r²SCAN+rVV10 predicts that ilmenite LiNbO3 has a lattice thermal conductivity along the most conductive direction at 300 K (BTE, r2SCAN) of 3.97 W/mK. DFT-r2SCAN gives AlVO4 in P3121 a bulk modulus B0 of 13 GPa. DFT-r2SCAN gives YAl3Ge3 in R-3 a theoretical density of 4.20 g/cm^3, an energy relative to competing phases of -5 meV per atom, an atomisation energy per atom of 4.14 eV/atom and a DOS at the Fermi level of 0.11 per eV per atom. DFT-HSE06 gives Y6Pt2C in C2/m (temperature: 300) (remark: without scattering by electrons or spins, k-mesh untested; metallic, and in good metals electrons carry most of the heat; the lattice part leaves out scattering by electrons, so may be too high) a HSE06 BTE lattice thermal conductivity κL in the best-conducting direction at 300 K of 2.49 W/mK, a mean phonon thermal conductivity κph at 300 K for isotopically pure material (Boltzmann transport, HSE06) of 2.06 W/mK, a κ_lat (a axis, 300 K, HSE06 BTE) of 1.94 W/mK, a bb component of the lattice thermal conductivity tensor at 300 K (BTE with HSE06 force constants) of 2.49 W/mK and a κL,c (300 K, BTE, HSE06) of 1.76 W/mK. DFT-r2SCAN gives orthorhombic perovskite CaMnO3 a theoretical density of 4.64 g/cm^3, an energy relative to competing phases of 5 meV per atom and an atomisation energy per atom of 5.39 eV/atom. DFT-r2SCAN predicts that the (101) surface plane of Bi4Ta2O11 in P-1 has a specific surface energy of 0.52 J m⁻². DFT-HSE06 predicts that Ta2O2(Se2O5)(SeO3)2 in Pc has a calculated Eg of 4.12 eV. r²SCAN, intrinsic part, bands filled at 300 K predicts that Cs3Bi4 in Immm has a r2SCAN spin Hall conductivity with spin polarization parallel to the spin current of 97 ħ/e S/cm and a spin Hall conductivity (r2SCAN) of 171 ħ/e S/cm.